Computed values

| crystal | space group | system | functional | remark | result |
|---|---|---|---|---|---|
| ZrPdAg | P63/mmc | (11-20) surface, 4.7 Å film | HSE | - | average DOS within approximately ±0.2 eV of the Fermi level 0.657 states/eV per atom |
| monoclinic Pd5Pt2(001) surface | C2/m | d_slab = 18.2 Å | WC | - | average DOS within approximately ±0.2 eV of the Fermi level 1.951 states/eV per atom |
| monoclinic W2Ca2N5(001) surface | C2/m | d_slab = 22.8 Å | r2SCAN+D3(BJ) | - | average DOS within approximately ±0.2 eV of the Fermi level 0.253 states/eV per atom |
| SnAs | - | film, in (100) orientation,, ≈8-Å-thick layer | HSE | - | average DOS within approximately ±0.2 eV of the Fermi level 0.283 states/eV per atom |
| trigonal Ti6N2O(10-10) surface | P-31m | d_slab = 13.4 Å | GGA-PBEsol | - | average DOS within approximately ±0.2 eV of the Fermi level 0.790 states/eV per atom |
| monoclinic SnAg5Au6(010) surface | C2/m | d_slab = 8.7 Å | vdW-DF-C09 | - | average DOS within approximately ±0.2 eV of the Fermi level 0.304 states/eV per atom |
| tetragonal TiSc4N5(110) surface | I4/mmm | d_slab = 6.6 Å | GGA-PBEsol | - | average DOS within approximately ±0.2 eV of the Fermi level 0.171 states/eV per atom |
| Au2SnBi | P-6m2 | (11-20) surface, 4.5 Å film | BLYP | - | average DOS within approximately ±0.2 eV of the Fermi level 0.442 states/eV per atom |
| tetragonal Ni3RuY4(110) surface | P4/mmm | d_slab = 4.7 Å | GGA-PBEsol | - | average DOS within approximately ±0.2 eV of the Fermi level 0.843 states/eV per atom |
| Pd4AuZn5 | P4/mmm | (110) surface, 6.1 Å film | HSE | doubtful | average DOS within approximately ±0.2 eV of the Fermi level 0.222 states/eV per atom |
| TiZrSi | - | film, in (001) orientation,, ~7 Å thick, indexed on the ordered crystal's axes | r²SCAN | - | average DOS within approximately ±0.2 eV of the Fermi level 1.024 states/eV per atom |
| PdAl | P213 | (110) surface, 13.7 Å film | LDA | - | average DOS within approximately ±0.2 eV of the Fermi level 0.369 states/eV per atom |
| rhombohedral CuAg3 | R-3m | - | r2SCAN+SOC | - | average DOS within approximately ±0.2 eV of the Fermi level 0.259 states/eV per atom; average electron speed at the Fermi level 13.33 10⁵ m/s |
| tetragonal PuOF | P4/nmm | - | r²SCAN | doubtful | average DOS within approximately ±0.2 eV of the Fermi level 1.431 states/eV per atom; DOS spin polarization near EF 100 % |
| Pd3ScCa2 | - | film, in (101) orientation,, ~10 Å thick, indexed on the ordered crystal's axes | HSE | - | average DOS within approximately ±0.2 eV of the Fermi level 0.459 states/eV per atom |
| trigonal Cr4Mo3V2(10-10) surface | P-3m1 | d_slab = 14.5 Å | HSEsol | - | average DOS within approximately ±0.2 eV of the Fermi level 0.437 states/eV per atom |
| Ni4Au3 | I4/mmm | - | GGA-PBEsol | - | average DOS within approximately ±0.2 eV of the Fermi level 1.230 states/eV per atom; DOS spin polarization near EF -68.29 %; Hill-averaged shear modulus GH 46.77 GPa; VRH Young's modulus 129.9 GPa; elastic constant C11 264.2 GPa; elastic constant C12 156.6 GPa |
| MgZrSb | P4/nmm | - | r2SCAN+rVV10 | - | average DOS within approximately ±0.2 eV of the Fermi level 0.276 states/eV per atom |
| orthorhombic TaTi2Ge6(001) surface | C222 | d_slab = 13.5 Å | r²SCAN | - | average DOS within approximately ±0.2 eV of the Fermi level 0.610 states/eV per atom |
| tetragonal InCo2Hf2(100) surface | P4/mbm | d_slab = 7.1 Å | r2SCAN+rVV10 | - | average DOS within approximately ±0.2 eV of the Fermi level 0.743 states/eV per atom |
| tetragonal TaMoVO6(100) surface | P-421m | d_slab = 9.5 Å | GGA-PBEsol | - | average DOS within approximately ±0.2 eV of the Fermi level 0.404 states/eV per atom |
| Sc3Zn2Ga | P4/mmm | (110) surface, 7.0 Å film | HSEsol | - | average DOS within approximately ±0.2 eV of the Fermi level 0.672 states/eV per atom |
| hexagonal Cu3LaGe2(10-10) surface | P63/mmc | d_slab = 3.5 Å | r²SCAN | doubtful | average DOS within approximately ±0.2 eV of the Fermi level 0.453 states/eV per atom |
| monoclinic CrTiHf2C4 | C2/m | - | r²SCAN | - | average DOS within approximately ±0.2 eV of the Fermi level 0.261 states/eV per atom; DOS spin polarization near EF 53.36 %; Hill-averaged shear modulus GH 172.3 GPa; VRH Young's modulus 417.4 GPa; largest local spin magnetic moment μ_spin 2.013 Bohr magnetons; VRH Poisson's ratio 0.211 |
| rhombohedral Ni2PdCo2(10-11) surface | R-3m | d_slab = 8.8 Å | GGA-PBEsol | - | average DOS within approximately ±0.2 eV of the Fermi level 1.329 states/eV per atom; DOS spin polarization near EF -70.07 %; largest local spin magnetic moment μ_spin 1.906 Bohr magnetons |
| tetragonal Zn3Au2Nb(101) surface | P4/mmm | d_slab = 11.1 Å | r2SCAN+SOC | - | average DOS within approximately ±0.2 eV of the Fermi level 0.503 states/eV per atom |
| tetragonal SnNi6Se2(100) surface | I4mm | d_slab = 7.3 Å | r²SCAN | - | average DOS within approximately ±0.2 eV of the Fermi level 0.767 states/eV per atom |
| PdYMg | - | film, in (001) orientation,, thickness ≈ 13 Å, indices referred to the ordered cell, Yb substituted for the outermost Y | r²SCAN | - | average DOS within approximately ±0.2 eV of the Fermi level 0.485 states/eV per atom |
| tetragonal Sn2Co4YGe4(001) surface | I-42m | d_slab = 8.3 Å | GGA-PBEsol | - | average DOS within approximately ±0.2 eV of the Fermi level 0.640 states/eV per atom |
| tetragonal MnN(110) surface | I4/m | d_slab = 5.3 Å | r²SCAN | - | average DOS within approximately ±0.2 eV of the Fermi level 0.811 states/eV per atom |
| YPd2Si | P63/mmc | - | SOGGA | - | average DOS within approximately ±0.2 eV of the Fermi level 0.462 states/eV per atom |
| Zr4NbC4 | - | (001) film, about 9 Å thick (on the ordered crystal's own axes), with B for the outermost C | r²SCAN | - | average DOS within approximately ±0.2 eV of the Fermi level 0.454 states/eV per atom |